RPBE on r2SCAN geometries predicts that one impact of a neutral 50 eV Ar atom on a-SiO2 surface at a free OH coverage of 1.4 per nm² (incident at 55° from the normal, on a line that passes 1.36 Å from O 3.6 Å below the top and 1.60 Å from O 4.2 Å below the top, slab at 0 K, at the moment of the greatest force on the projectile) (remark: not checked against measurements; one trajectory, not a mean; a learned potential made the glass) has a potential energy (relative to the slab at rest and the projectile far away) of 21.31 eV.

RPBE on r2SCAN geometries gives one impact of a neutral 25 eV Ar atom on hydroxylated monoclinic HfO2(-111), with 2.3 terminal OH and 2.3 bridging OH per nm², after 4.6 exchanges per nm² of OH for Cl (incident along the normal, aimed at a point 0.1 Å from the highest Hf atom, on a line that passes 1.97 Å from Cl 1.2 Å above the top and 0.10 Å from Hf 0.3 Å below the top, slab at 0 K, at the moment of the greatest force on the projectile) (remark: not checked against measurements; one trajectory, not a mean) a potential energy (relative to the slab at rest and the projectile far away) of 19.31 eV.

r²SCAN predicts that one impact of a neutral 50 eV Ar atom on clean Si(100)-p(2×2) with buckled dimers (incident at 30° from the normal, on a line that passes 0.69 Å from Si at the top and 1.27 Å from Si 1.4 Å below the top, slab at 0 K, at the moment of the greatest force on the projectile) (remark: not checked against measurements; one trajectory, not a mean) has a potential energy (relative to the slab at rest and the projectile far away) of 17.09 eV.

r2SCAN+rVV10 on r2SCAN geometries gives one impact of a neutral 50 eV Ar atom on restructured variant of non-crystalline Si3N4 carrying both NH and F (incident at 75° from the normal, on a line that passes 1.95 Å from F 0.4 Å below the top and 1.99 Å from H 0.7 Å above the top, slab at 0 K, at the moment of the greatest force on the projectile) (remark: not checked against measurements; one trajectory, not a mean; a learned potential made the glass) a potential energy (relative to the slab at rest and the projectile far away) of 7.07 eV.